Ga dangling bond (backed by three N) with added F near the interface of Al2O3 on Al0.25Ga0.75N(0001), 0.8 Å inside Al0.25Ga0.75N from interface 1, Al2O3/Al0.25Ga0.75N on the (0001) Ga face; HSE06 hybrid DFT (remark: one site in one model; the passivant also bonds to other atoms); total spin magnetisation in charge state 0 0.00 μB; minimum bond length at the F atom (F–Ga bond), charge state 0 1.835 angstrom; intrinsic atomic orbital (IAO) partial charge of F in charge state 0 -0.48 e
Au (Fm-3m), freestanding nanowire (growth direction [110], diameter 0.73 nm), 7-atom repeat unit; r2SCAN meta-GGA; density of states at the Fermi level 0.257 states/(eV atom)
substitutional Rh at the Ni site 0.2 Å below the Al/Ni-terminated NiAl(110) surface; RPBE on rescaled rev-vdW-DF2 geometries (remark: the same calculation in rev-vdW-DF2 missed its lab check on pure metals); E_sub (Rh from Rh(s), Ni to FM Ni(s)) -0.78 eV; energy of segregation from the corresponding site 4.2 Å deep to this site (negative if favorable) -0.11 eV
gas-phase electron-impact dissociative ionization e + MoCl4(NH2) → MoCl3(NH2)⁺ + Cl + 2e; ωB97M-V//ωB97X-D3(BJ) (remark: not checked against measurements); thermochemical threshold Eth(0 K) 10.48 eV
amorphous InGaZnO4 of low density (5.53 g/cm³), Zn atom (bonded to 5 O at 1.91 to 2.43 Å), defect-free, quenched sample 7; r2SCAN meta-GGA (remark: such values missed their lab check; a learned potential made the glass; the sign means little, as η is near 1); nuclear quadrupole coupling constant C_Q of ⁶⁷Zn -26.6 MHz; quadrupolar asymmetry parameter ηQ 0.99
cubic Y2O3 (Ia-3), C on O's site; r2SCAN with HSE06 band edges (remark: an unsure finite-size correction; a charge may not be stable; the host's gap may be too narrow); (3+/4+) defect level above the top of the valence band 2.42 eV; (3+/4+) defect level below the bottom of the conduction band 3.23 eV
single Mn adatom on suspended graphene containing a H-passivated divacancy, one H on each of its 4 edge atoms, initial adsorption site, periodic layer of 74 atoms per supercell; r2SCAN+rVV10; work function on the side with the atom 3.95 eV
β-Si3N4(0001) with NH2 and NH coverages of 6.0 and 6.0 nm⁻², band of the rock of NH2 bonded to Si (9 modes per cell), cell area 1.5 nm²; r2SCAN+rVV10 (remark: not checked against measurements); IR intensity per cell with the field normal to the surface 0.1 km/mol
Hf0.5Zr0.5O2 (Pbcn, SG 60) with antimony at 12.5% of cation sites, charge neutrality being kept by oxygen vacancies at 3.12% of oxygen sites, zero pressure, one Hf14Zr14Sb4O62 SQS; r2SCAN+rVV10; effective number of nearest neighbors of O 2.9; mean interatomic distance from O to its bonded neighbors 2.091 angstrom
C15 HfNi2 (Fd-3m), r2SCAN structure; r2SCAN meta-GGA; vF (Fermi-surface average) 3.17 ×10⁵ m/s
bare α-Al2O3 (0001) substrate, surface O atom (bonded to 3 Al, and to Zr of the adsorbate; level with the adsorbate-free surface's top heavy atom) beside intact adsorbed ZrCp(NMe2)3, adsorption density 0.73 nm⁻²; PBEsol ΔSCF on r2SCAN+rVV10 geometries (remark: its lab check passed, but had no case like this; partly dissociated, with a bond stretched by over 18%; at best metastable, as a reacted form is lower); O 1s XPS binding energy referred to the vacuum level of the surface before adsorption and calibrated to a single measured peak 536.14 eV; O 1s binding energy shift relative to the substrate peak 0.68 eV
H loss from SiHCl2* to give SiCl2* and H* on Si-terminated C49-TiSi2(021) (a axis shortest, b axis longest); harmonic transition-state theory on RPBE//rev-vdW-DF2; log10 of the rate constant of the forward reaction in s⁻¹ at 200 °C 8.1; log10 of the rate constant of the forward reaction in s⁻¹ at 300 °C 9.0; log10 of the rate constant of the forward reaction in s⁻¹ at 400 °C 9.6; common logarithm of the rate constant of the back reaction in s⁻¹ per site, at 300 °C and unit coverages 6.4
splitting of chemisorbed CH3Cl into adsorbed CH3 and a chlorine adatom on Si-terminated Mo3Si(110); harmonic transition-state theory on rev-vdW-DF2 (remark: this method missed its lab check on barriers); log10 of the rate constant of the forward reaction in s⁻¹ at 200 °C 3.0; log10 of the rate constant of the forward reaction in s⁻¹ at 300 °C 4.6; log10 of the rate constant of the forward reaction in s⁻¹ at 400 °C 5.8; common logarithm of the rate constant of the back reaction in s⁻¹ per site, at 300 °C and unit coverages -6.6; log10 of the reactive sticking coefficient at 300 °C -6.5
MIM structure with a monoclinic HfO2(010) dielectric, TiN(001) electrodes and 7.5 × 10¹⁴ cm⁻² of excess O, mean line of the regular O atoms 3 to 5.5 Å from the metal in the monoclinic HfO2(010) in a stack; PBEsol on r2SCAN geometries (remark: one small model of the interface); site-to-site standard deviation of the initial-state O 1s binding energy shift 0.21 eV
trivalent carbon defect bonded to three silicon atoms near the interface of SiO2 on the polar faces of 4H-SiC, 0.8 Å into the 4H-SiC from interface 2, the C face, (000-1), of 4H-SiC against SiO2, total charge 0, reaction: C-H + H2O → C-OH + H2; RPBE (remark: one path at one site in one model; the reactants have a lower arrangement; not checked against measurements); forward energy barrier 5.93 eV; energy change of the reaction (products minus reactants) 2.25 eV
Ta(CH3) adsorbed on Al-terminated Al3Ta(110); rev-vdW-DF2; Bader net charge Q_ads -0.27 e; work function shift on adsorption at 1 adsorbate per 1.4 nm² 0.06 eV; highest harmonic wavenumber of the adsorbate 2980 1/cm